When an extra hydrogen atom in an interstitial position near the boundary between SiO2 (amorphous) and MoS2 (monolayer) (depth 0.4 Å in 1L-MoS2 (from interface 2), 1 O neighbours at q = +1, 1 S neighbours at q = -1) is calculated with HSE06+D3(BJ) (remark: one site in one model; a metastable level; this method missed its lab check), the vertical charge transition level (0 → -1, at the charge-0 geometry) above the valence band edge of monolayer MoS2 is 2.19 eV, the lattice relaxation energy following the vertical 0 → -1 transition is 0.33 eV, the vertical charge transition level (-1 → 0, at the charge--1 geometry) above the valence band edge of monolayer MoS2 is 1.63 eV, the lattice relaxation energy following the vertical -1 → 0 transition is 0.23 eV and the offset ΔQ of the potential energy minima in the configuration coordinate diagram, 0/-1 is 2.7 amu^½ Å. When S_O near the a-HfO2/monolayer MoS2 interface (3-coordinated site (all Hf) in amorphous HfO2, 0.9 Å away from interface 2) is calculated with HSE06+D3(BJ) (remark: one site in one model; a metastable level; a nearby site is lower; a lower state of another sort isn't counted; includes a wider rearrangement of the stack; not converged with the cell's size; this method missed its lab check; includes rebonding), the vertical charge transition level (+3 → +2, at the charge-+3 geometry) above the valence band edge of monolayer MoS2 is 1.48 eV, the lattice relaxation energy following the vertical +3 → +2 transition is 1.34 eV and the offset ΔQ of the potential energy minima in the configuration coordinate diagram, +3/+2 is 24.3 amu^½ Å.